Q: What does DFT (PBEsol) give for hexagonal Cs2AgAuTe2 (P-6m2)?
A: The modulus of rigidity (Hill average) is 14.48 GPa, the Young's modulus E in the Hill approximation is 37.27 GPa, the second-order elastic constant C11 is 68.76 GPa, the second-order elastic constant C12 is 38.26 GPa, the second-order elastic constant C13 is 11.26 GPa and the second-order elastic constant C33 is 33.57 GPa.

Q: What does MACE-MPA-0 (machine-learned potential) give for Ba2Ca2P2O (I4/mmm)?
A: The modulus of rigidity (Hill average) is 30.56 GPa, the Young's modulus E in the Hill approximation is 74.76 GPa, the second-order elastic constant C11 is 95.98 GPa, the second-order elastic constant C12 is 34.47 GPa, the second-order elastic constant C13 is 18.48 GPa and the second-order elastic constant C33 is 76.33 GPa.

Task: estimate the PET-MAD-S 1.6 (machine-learned potential) result for cubic TiNbAl4 (F-43m).
Answer: modulus of rigidity (Hill average) 103.2 GPa, Young's modulus E in the Hill approximation 244.6 GPa, second-order elastic constant C11 272.1 GPa, second-order elastic constant C12 58.23 GPa, second-order elastic constant C44 100.7 GPa and VRH Poisson's ratio 0.185

Q: What does r2SCAN meta-GGA give for Li2HgGeS2Te2 (C2)?
A: The modulus of rigidity (Hill average) is 15.79 GPa, the Young's modulus E in the Hill approximation is 41.22 GPa, the VRH Poisson's ratio is 0.305, the polycrystalline longitudinal elastic wave velocity vl is 3.393 km/s and the shear sound speed (polycrystalline) is 1.795 km/s.

Q: What does HSE06 hybrid DFT give for cubic LaAu4In (F-43m)?
A: The modulus of rigidity (Hill average) is 29.19 GPa, the Young's modulus E in the Hill approximation is 80.15 GPa, the second-order elastic constant C11 is 127.0 GPa, the second-order elastic constant C12 is 94.39 GPa, the second-order elastic constant C44 is 43.08 GPa and the VRH Poisson's ratio is 0.373.

Q: What does PET-OMat-S (machine-learned potential) give for monoclinic VMoSiGe3 (Cm)?
A: The modulus of rigidity (Hill average) is 117.9 GPa, the Young's modulus E in the Hill approximation is 280.5 GPa, the maximum zone-centre vibrational frequency of the computational cell is 318.8 1/cm, the ΔH_mix relative to VMoSi4 (C2/m) and VMoGe4 (C2/m) is 24.98 meV/atom, the VRH Poisson's ratio is 0.190 and the polycrystalline longitudinal elastic wave velocity vl is 6.439 km/s.

Task: estimate the PET-OMat-S (machine-learned potential) result for trigonal Zn5Hg3S8 (P3m1).
Answer: modulus of rigidity (Hill average) 24.32 GPa, Young's modulus E in the Hill approximation 64.14 GPa, second-order elastic constant C11 87.07 GPa, second-order elastic constant C12 42.77 GPa, second-order elastic constant C13 38.72 GPa and second-order elastic constant C33 120.3 GPa

Task: estimate the MACE-MPA-0 (machine-learned potential) result for Hf2ZrWN4 (P3m1).
Answer: modulus of rigidity (Hill average) 127.5 GPa, Young's modulus E in the Hill approximation 326.4 GPa, second-order elastic constant C11 429.8 GPa, second-order elastic constant C12 170.2 GPa, second-order elastic constant C13 156.9 GPa and second-order elastic constant C33 398.6 GPa